DFT results

GGA-PBEsol gives the Cu(Ge)⁰ defect in BaYCu2Ge2 [P-3m1] (24-site supercell) a density of states within about 0.4 eV of the Fermi energy of 0.442 states/eV per atom.
mBJ predicts that the Au(Zn) defect in ilmenite-type ZnSiO3 [R-3] (on 1 of 8 sublattice sites) has a total magnetization of the cell of 1 Bohr magnetons and a largest single-site spin moment (m_max) of 0.572 Bohr magnetons.
HSE predicts that a slab model of the (110) surface of NbPt4Pd2 (slab thickness of about 11 Å, indexed in the ordered cell, Pd atoms nearest the surface replaced with Au) has a density of states within about 0.2 eV of the Fermi energy of 0.451 states/eV per atom.
optPBE-vdW gives TiTaGe [P-62m] a formation energy of -0.4 eV per atom.
mBEEF predicts that a neutral P vacancy (site 1 of 3) in In4P3Sb [P1] (32-atom cell) (remark: doubtful: the moment doesn't fit the electron count, so bands are partly filled on this k-mesh) has a total magnetization of the cell of 0.667 Bohr magnetons and a largest single-site spin moment (m_max) of 0.080 Bohr magnetons.
AM05 predicts that the Si(Al) defect (next to 6 Al, 2 Cu and 6 Ru) in Ru5CuAl6 [C2/m] (on 1 of 12 sublattice sites) has a density of states within about 0.4 eV of the Fermi energy of 0.451 states/eV per atom.
GGA-PBEsol predicts that the Cd(Ca) defect in CaFePN [P4/nmm] (on 1 of 8 sublattice sites) has a density of states within about 0.4 eV of the Fermi energy of 0.377 states/eV per atom.
rev-vdW-DF2 predicts that Pt5PdTe12 [C2/m] has a density of states within about 0.4 eV of the Fermi energy of 0.347 states/eV per atom.
OFR2 gives Pd2CuSn [P4/mmm] a density of states within about 0.4 eV of the Fermi energy of 0.415 states/eV per atom.
PBEsol+DMFT gives YNiP2 [I-4m2] a largest local d moment surviving at long times in the paramagnet of 0.008 Bohr magnetons and a largest instantaneous d-shell magnetic moment of 0.985 Bohr magnetons.
mBEEF predicts that the (10-10) surface of La2Zn3Al6 [P-62m] (20.1 Å film) has a vacuum work function of 3.8 eV.
SevenNet-0 (machine-learned potential) predicts that Rh3Co3Ru2 [P2/m] has a G_VRH of 51.40 GPa, a VRH Young's modulus of 144.1 GPa, a highest zone-center phonon frequency of the computed cell of 242.7 1/cm, an alloy formation enthalpy from the P2/m parent compounds Rh3Co5 and Rh3Ru5 of 44.99 meV per atom, an isotropic Poisson ratio (VRH) of 0.402 and a longitudinal wave velocity of the polycrystalline aggregate of 5.313 km/s.
MACE-MPA-0 (machine-learned potential) predicts that the Bi(Sr) defect (5-fold site) in Sr3Sn2O7 [Cmcm] (on 1 of 6 sublattice sites) has a substitution energy of 4.9 eV.
HSE gives Cd substituting for Na in NaInGe [F-43m] (1 in 8) (remark: doubtful: it includes the strain energy of another functional's geometry) a substitution energy of 1.0 eV.
PET-OMAD-S (machine-learned potential) predicts that the Sc(Ca) defect in infinite-layer CaCuO2 (on 1 of 8 sublattice sites) has a substitution energy of -1.5 eV.
r²SCAN predicts that CuGaO2 [Cmcm] has a unit cell dimension a of 2.973 angstrom, a lattice constant b of 5.150 angstrom, a c lattice constant of 11.46 angstrom, a crystal density of 6.255 g/cm³, an average nearest-neighbor distance ⟨d_NN⟩ of 1.890 angstrom and an average distance from Ga to its 6 nearest neighbors of 1.992 angstrom. Experimentally, CuGaO2 (R-3m) has a density of 6.034 g/cm³ (X-ray).